First-principles data

We ran CCSD(T)//ωB97X-D3(BJ) on dissociative electron ionisation of an isolated BF(OH)2 molecule giving neutral B(OH)2, F⁺ and 2 outgoing electrons (remark: not checked against measurements) and found that its thermochemical threshold Eth(0 K) is 24.56 eV.
When the EI fragmentation pathway HfO + e⁻ → Hf⁺ + O + 2e⁻ (gas phase) is calculated with ωB97M-V//ωB97X-D3(BJ) (remark: not checked against measurements; includes a large, rough spin-orbit shift; spin-contaminated; an atom's spin-orbit lowering may be too small), the thermochemical threshold Eth(0 K) is 14.66 eV.
When the aqueous acid–base equilibrium [MoO2(C2HO4)2(H2O)2] ⇌ [MoO2(C2H2O4)(C2O4)(OH)]⁻ + H⁺ + H2O (ligand, in any protonation state: oxalate) is calculated with r2SCAN-D4/SMD//B3LYP-D4 with no outer waters and a literature proton hydration energy (remark: the same calculation in ωB97M-V/SMD missed its lab check; the method's mean absolute error on like measurements is 4.0 log units), the acid dissociation constant (pKa) at 25 °C is -10.2.
We ran r2SCAN+rVV10//rev-vdW-DF2 on the reaction Co(EtCp)* + H* → Co* + EtCpH* on Si-terminated CoSi2(111) (EtCpH: 1-ethylcyclopentadiene) (remark: this method puts whole depositions too far uphill) and found that its reaction energy at infinite separation of the adsorbed species is 0.97 eV.
When polar orthorhombic (Pca21) Hf0.5Zr0.5O2 with Y on 12.5% of the cation sites and compensating vacancies on 3.12% of the O sites ((111) film at 0% biaxial strain, one quasi-random Hf14Zr14Y4O62 cell) is calculated with r2SCAN+rVV10, the cell volume normalized per cation site is 34.26 Å^3, the d_polar, anion average, referenced to fluorite sites is 0.233 angstrom and the σ∥ (mean in-plane stress, tensile positive) is 0.5 GPa.
We ran LAK on β1-Cu3Al (Fm-3m, cubic) (cell and coordinates from the r²SCAN meta-GGA) (remark: the lattice has imaginary phonons at 295 K in one or more functionals) and found that its areal ballistic conductance for transport normal to the (001) plane is 1.03 ×10¹⁵ S/m², its areal ballistic conductance for transport normal to the (110) plane is 1.02 ×10¹⁵ S/m² and its areal ballistic conductance for transport normal to the (111) plane is 1.08 ×10¹⁵ S/m².
We ran r2SCAN+rVV10 on W(CO)6 adsorbed on α-cristobalite SiO2(101) with 2.4 OSiMe3 and 2.4 OH per nm² (coverage 0.61 per nm², intact) (remark: one of several forms of this termination) and found that its energy cost of deforming the surface to its adsorbed geometry is 0.02 eV, its molecular deformation energy on adsorption is 0.01 eV, its interaction energy of the deformed adsorbate and surface is -0.54 eV and its E_ads,nl (nonlocal dispersion part of the adsorption energy) is -0.39 eV.
When interstitial H at the intrinsic stacking fault on (111) in cubic InAs (F-43m, cubic) (charge state +1) is calculated with r2SCAN (VASP) (remark: not checked against measurements; uncertain by about 0.005 eV from the potential step across the fault), the minimum segregation energy over sites in the planar fault, for the side of the polar fault on which the defect has the lower energy, negative if bound to the fault is -0.038 eV.
We ran LAK on r2SCAN geometries on an In atom (bonded to 4 O and 1 H; to 5 O without the defect; 2.10 Å from the defect) at an O vacancy holding one H (charge +1; as H on metal; the missing O was bonded to 3 In; nearest metals In at 2.1 Å, In at 2.2 Å, In at 2.9 Å, In at 3.5 Å and Zn at 3.6 Å) in amorphous In-Zn oxide (In:Zn = 1:5) (remark: such values missed their lab check, which had only other elements; a learned potential made the glass) and found that its ¹¹⁵In NMR quadrupolar coupling parameter C_Q is -414 MHz.
We ran LAK on r2SCAN geometries on an O atom (neighbours Zn at 1.90 Å (which has 3 O), In at 2.09 Å (6 O), Zn at 2.10 Å (4 O), In at 2.47 Å (5 O); 3.44 Å from the defect) at an O vacancy (charge +1; the missing O was bonded to 1 In and 3 Zn; nearest metals In at 2.1 Å, Zn at 2.1 Å, Zn at 2.4 Å, Zn at 3.0 Å and Zn at 3.1 Å) in underdense amorphous InGaZnO4 of density 4.75 g/cm³ (remark: a learned potential made the glass; it may ionize in a larger cell; this form is never the stable one in HSE06) and found that its Ns↑ − Ns↓ in the atom's PAW sphere is 0.006 electrons and its spin-up minus spin-down p occupancy of the atom's PAW sphere is 0.040 electrons.
We ran r2SCAN + Boltzmann transport with a constant mean free path on NbRh3 (P63/mmc) (r2SCAN structure) (remark: this method missed its lab check; may not be converged) and found that its ordinary Hall coefficient R0 at 295 K in a weak field parallel to a (negative for electron-like carriers) is 1.04 ×10⁻¹⁰ m³/C, its ordinary Hall coefficient R0 in the low-field limit (T = 295 K, H ∥ c, negative for electrons) is 2.95 ×10⁻¹⁰ m³/C and its ordinary Hall effect (OHE) coefficient averaged over orientations at 295 K (weak field, negative for electrons) is 1.68 ×10⁻¹⁰ m³/C.
When single W atom on free-standing graphene with a C monovacancy whose 3 edge atoms are substituted by N is calculated with HSE06+rVV10 on r2SCAN+rVV10 geometries (remark: not checked against measurements; a trap on the path costs more to leave; leaving the opening costs more), the out-of-plane migration barrier through the layer from the landing site is 2.54 eV.
We ran detailed balance with unit sticking on rev-vdW-DF2 on H2 on the Al/Rh-terminated (110) surface of RhAl (remark: this method missed its lab check on binding energies) and found that its log10(kd/s⁻¹) for desorption at 200 °C is 9.4, its log10(kd/s⁻¹) for desorption at 300 °C is 10.3 and its log10(kd/s⁻¹) for desorption at 400 °C is 10.9.
We ran r²SCAN on an O atom (neighbours Zn at 1.98 Å (which has 4 O), Zn at 1.99 Å (4 O), In at 2.10 Å (5 O), In at 2.38 Å (6 O); 2.43 Å from the defect) at an O vacancy (charge +1; the missing O was bonded to 1 In and 2 Zn; nearest metals Zn at 1.7 Å, Zn at 2.2 Å, In at 2.2 Å, Zn at 2.8 Å and In at 3.2 Å) in amorphous phase of In-Ga-Zn-O with 1:1:2 cation stoichiometry (remark: a learned potential made the glass; it may ionize in a larger cell; this form is never the stable one in HSE06) and found that its Ns↑ − Ns↓ in the atom's PAW sphere is 0.004 electrons and its spin-up minus spin-down p occupancy of the atom's PAW sphere is 0.035 electrons.
When a surface Ta atom (bonded to H and 10 Ta, and to Cl of the adsorbate; 0.1 Å above the adsorbate-free surface's top heavy atom) beside reacted HCl (split into Cl (on Ta) and H (on Ta)) on adsorbate-free Ta (110) facet (surface coverage 0.81 nm⁻²) is calculated with r2SCAN ΔSCF on r2SCAN+rVV10 geometries (remark: other products may be lower), the tantalum 4f7/2 electron binding energy below the Fermi level after calibration against a single experimental peak is 22.18 eV, the tantalum 4f7/2 core-electron binding energy shift (ΔCEBE) from the same level in the substrate is 0.62 eV, the initial-state contribution to the substrate-referenced tantalum 4f7/2 binding-energy shift is 0.72 eV and the ΔBE_final(Ta 4f7/2) vs. substrate peak is -0.10 eV.
We ran ωB97X-D3(BJ) on gaseous C2N2⁺ (doublet, cation of: cyanogen) and found that its C-N bond distance is 1.184 angstrom and its r(C-C) is 1.348 angstrom.
We ran transition-state theory with Eckart tunneling on PBE0-D3(BJ)//ωB97X-D3(BJ) on the homogeneous gas-phase protolytic reaction between SiH3N(CH3)2 and CH3OH producing SiH3OCH3 and HN(CH3)2 (remark: the same calculation in ωB97M-V missed its lab check on rates) and found that its log₁₀ of the rate coefficient in cm³ molecule⁻¹ s⁻¹ at 100 °C in the high-pressure limit is -21.1, its log₁₀ of the rate coefficient in cm³ molecule⁻¹ s⁻¹ at 200 °C in the high-pressure limit is -19.8, its log₁₀ of the rate coefficient in cm³ molecule⁻¹ s⁻¹ at 300 °C in the high-pressure limit is -18.9 and its log₁₀ of the rate coefficient in cm³ molecule⁻¹ s⁻¹ at 400 °C in the high-pressure limit is -18.3.
When InMe3 adsorbed on bare β-Mo2N(001) (molecular adsorbate, areal density 0.69 nm⁻²) is calculated with r2SCAN+rVV10 (remark: the surface is metastable, as it has a lower form; at best metastable, as a reacted form is lower in r2SCAN+rVV10), the net QTAIM charge of the adsorbate is -0.46 e and the change in surface work function due to the adsorbate is -0.21 eV.
We ran RPBE//rev-vdW-DF2 on adsorbed Mo((CH3)3CN) on Mo(111) (remark: the same calculation in rev-vdW-DF2 missed its lab check) and found that its formation energy relative to Mo(s), CH4(g), NH3(g) and H2(g) is 3.15 eV.
We ran ωB97X-D3(BJ) on gaseous TaFCl2⁻ (doublet, anion of: dichlorofluorotantalum) and found that its r(Ta-F) is 1.882 angstrom, its r(Ta-Cl) (center to ligand) is 2.354 angstrom, its Cl–Ta–Cl angle is 108 deg, its minimum Cl-Ta-F angle is 124 deg and its ∠(Cl–Ta–F)_max is 129 deg.
We ran ωB97M-V//ωB97X-D3(BJ) on gaseous Ru(NH2)2 (name: diamidoruthenium) (remark: a ground state's spin is unsure) and found that its Ru 4d weight in the hole orbital created by vertical ionization is 45 %, its Ru 5s weight in the hole orbital created by vertical ionization is 32 %, its N 2p weight in the hole orbital created by vertical ionization is 19 % and its root-mean-square radius of the orbital emptied on vertical ionisation is 1.6 angstrom.
We ran scalar-relativistic MP2 on the Na–Cd pair (neutral atoms, isolated) (most stable electronic state found, E = 0 for the dissociated atoms) (remark: not checked against measurements) and found that its V(r = 0.2 Å) is 9638.9 eV, its V(r = 0.25 Å) is 5922.4 eV, its V(r = 0.3 Å) is 3893.1 eV, its V(r = 0.35 Å) is 2711.4 eV, its V(r = 0.4 Å) is 1949.5 eV and its V(r = 0.45 Å) is 1411.3 eV.
We ran RPBE on r2SCAN+rVV10 geometries on (0001)-oriented wurtzite-type GaN between Ru(0001) electrodes at zero bias (8 cation planes thick, hcp Ru strained to fit the film, abrupt single-domain model) (remark: the same calculation in r2SCAN+rVV10 missed its lab check; includes any change in the interface's bonding) and found that its Φn(P away from electrode) − Φn(P toward electrode) is -0.53 eV.
When the aqueous cleavage of the Si-N bond of Si(NH2)2F-NHSiH3 (a cluster model of silicon nitride) by acid hydrolysis with H3O⁺ (3 further explicit waters, etchant at 1 mol/L, associative path) is calculated with ωB97M-V/SMD//B3LYP-D4 (remark: this method missed its lab check), the G(reactant complex) − G(separated reactants) at 25 °C is -2.4 kJ mol⁻¹, the Gibbs energy of activation Δ‡G for TS1 measured from the isolated reactants (formation of the Si-O bond, 25 °C) is 12.1 kJ mol⁻¹, the Gibbs energy change from the separated reactants to the first intermediate (adduct) at 25 °C is -10.6 kJ mol⁻¹, the ΔG of TS2 vs. separated reactants (H transfer, 25 °C) is -9.0 kJ mol⁻¹, the Gibbs free energy of the second intermediate (adduct) relative to the separated reactants at 25 °C is -14.9 kJ mol⁻¹ and the Gibbs free energy of the third intermediate (adduct) relative to the separated reactants at 25 °C is -62.4 kJ mol⁻¹.